Computed values

Crystal	System	Method	Remark	Electric quadrupole coupling constant C_Q of the O-17 nucleus [MHz]
reduced-density amorphous InGaZnO4 (ρ = 5.24 g cm⁻³)	O atom (bonded to 2 In and 1 Ga; 3.14 Å from the defect) at interstitial H (charge -1; as a hydroxyl; nearest metals Zn at 2.4 Å, In at 2.6 Å, In at 3.0 Å, Ga at 3.2 Å and Ga at 3.2 Å)	HSE06 on r2SCAN geometries	such values missed their lab check; a learned potential made the glass; metals trap two of the electrons, and in HSE06 such forms are almost never as stable as charge +1; includes a lasting rearrangement of the glass	4.87